First-principles data

RPBE//rev-vdW-DF2 predicts that the elementary step SiCl2CH3* → SiClCH3* + Cl* on the Si-terminated (210) surface of HfSi (cell with b < c < a) has a reaction barrier measured from the adsorbed reactant of 0.08 eV.

RPBE//rev-vdW-DF2 predicts that the reaction AlCl3* → AlCl2* + Cl* on Al-terminated RuAl(100) precovered with 1.9 dmbd per nm² (1.61 nm² cell, dmbd: 2,3-dimethylbutadiene) (remark: the saddle has no imaginary mode on a rigid slab; the layer rearranges into a higher form than its reference, and a lower one may exist) has a reaction barrier measured from the adsorbed reactant of 1.18 eV and an E_a,app (from the gas-phase reactant) of 0.04 eV.

r2SCAN+rVV10//rev-vdW-DF2 gives the reaction SiH(CH3)3* → Si(CH3)3* + H* on Ru(0001) precovered with 5.9 Cl per nm² (1.02 nm² cell) (remark: the same calculation in rev-vdW-DF2 missed its lab check on clean surfaces' barriers) a reaction barrier measured from the adsorbed reactant of 0.19 eV.

optB88-vdW//rev-vdW-DF2 predicts that the reaction CH2CCHCCH* → CH2CCHCC* + H* on Al-terminated NiAl(100) (remark: the same calculation in rev-vdW-DF2 missed its lab check) has a reaction barrier measured from the adsorbed reactant of 1.33 eV and an E_a,app (from the gas-phase reactant) of -3.22 eV.

optB88-vdW//rev-vdW-DF2 gives dissociation of adsorbed CH2CCH into CH2CC* and H* on Al-terminated Ni2Al3(10-11) (remark: the same calculation in rev-vdW-DF2 missed its lab check) a reaction barrier measured from the adsorbed reactant of 1.55 eV.

optB88-vdW//rev-vdW-DF2 predicts that *N2H4 → *NH2NH + *H on CH2CHCH2*-precovered Ir(111), 2.9 CH2CHCH2* nm⁻² (supercell area of 1.03 nm²) (remark: the same calculation in rev-vdW-DF2 missed its lab check on clean surfaces' barriers) has a reaction barrier measured from the adsorbed reactant of 0.75 eV and a transition-state energy relative to that on the clean surface, both referenced to the gas phase of 0.61 eV.

optB88-vdW//rev-vdW-DF2 gives the decomposition CH3CH* → CH3* + CH* on Si/Ti-terminated C54-structured TiSi2(131) (axes a < b < c) (remark: the same calculation in rev-vdW-DF2 missed its lab check) a reaction barrier measured from the adsorbed reactant of 1.26 eV.

r2SCAN+rVV10//rev-vdW-DF2 predicts that the reaction CH2CN* → CHCN* + H* on Ni/Si-terminated NiSi(010) (axes b < a < c) (remark: the same calculation in rev-vdW-DF2 missed its lab check) has a reaction barrier measured from the adsorbed reactant of 1.24 eV.

optB88-vdW//rev-vdW-DF2 predicts that the reaction SiH3CH3* → SiH2CH3* + H* on Ni-terminated δ-Ni2Si(100) (axes b < a < c) precovered with 13.4 Si per nm² (1.05 nm² cell) (remark: the same calculation in rev-vdW-DF2 missed its lab check on clean surfaces' barriers; the surface itself rearranges) has a reaction barrier measured from the adsorbed reactant of 0.74 eV, a reverse reaction barrier with respect to separately adsorbed products of 1.90 eV and an E_a,app (from the gas-phase reactant) of 0.28 eV.

RPBE//rev-vdW-DF2 gives the reaction Mo((CH3)3CN)2(N(CH3)2)2* → Mo((CH3)3CN)2(N(CH3)2)* + N(CH3)2* on Si-terminated tetragonal MoSi2(112) precovered with 4.8 CH3 per nm² (lateral cell area: 1.65 nm²) (remark: the surface itself rearranges; the layer rearranges into a higher form than its reference, and a lower one may exist; the reactant is unbound in this method, so this means little) a reaction barrier measured from the adsorbed reactant of 5.23 eV.

r2SCAN+rVV10//rev-vdW-DF2 gives the reaction cyclo[C(CHC)CH(O)CHCCH]* → CHCCHCH(O)CCHC* on Rh(100) (remark: the same calculation in rev-vdW-DF2 missed its lab check) a reaction barrier measured from the adsorbed reactant of 0.87 eV.

RPBE//rev-vdW-DF2 gives the elementary step CHCHCHCHCHCH* + * → CHCHCHCHCHC* + H* on Pt(111) a reaction barrier measured from the adsorbed reactant of 0.83 eV.

rev-vdW-DF2 predicts that the reaction MoH2Cp2* → MoH2(cyclo[CCHCHCHCH])(Cp)* + H* on Mo(321) precovered with 10.8 H per nm² (lateral cell area: 1.67 nm²) (remark: this method missed its lab check on clean surfaces' barriers; an adsorbate's ring lies on the surface, and has nearly left its metal) has a reaction barrier measured from the adsorbed reactant of 0.36 eV.

r2SCAN+rVV10//rev-vdW-DF2 predicts that the reaction CoCp(CO)2* → CoCp(CO)* + CO* on Si-terminated CoSi2(111) precovered with 6.1 I per nm² (lateral cell area: 1.49 nm²) (remark: the same calculation in rev-vdW-DF2 missed its lab check on clean surfaces' barriers; the layer rearranges into a higher form than its reference, and a lower one may exist; the search may have missed a lower arrangement of the layer) has a reaction barrier measured from the adsorbed reactant of 0.70 eV and an E_a,app (from the gas-phase reactant) of 0.11 eV.

optB88-vdW//rev-vdW-DF2 predicts that the reaction Cu(P(CH3)3)(Cp)* → Cu(Cp)* + P(CH3)3* on Al-terminated θ-CuAl2(001) precovered with 6.0 C2H5 per nm² (lateral cell area: 1.83 nm²) (remark: the same calculation in rev-vdW-DF2 missed its lab check on clean surfaces' barriers; the surface itself rearranges; it may split as it lands; the layer rearranges into a higher form than its reference, and a lower one may exist; the search may have missed a lower arrangement of the layer; getting through the layer probably has a higher barrier) has a reaction barrier measured from the adsorbed reactant of 1.77 eV.

rev-vdW-DF2 predicts that dissociation of adsorbed CH3C(CH2)CH3 into CH3C(CH)CH3* and H* on Si-terminated Mo5Si3(110) (remark: this method missed its lab check) has a reaction barrier measured from the adsorbed reactant of 0.76 eV and an E_a,app (from the gas-phase reactant) of -0.60 eV.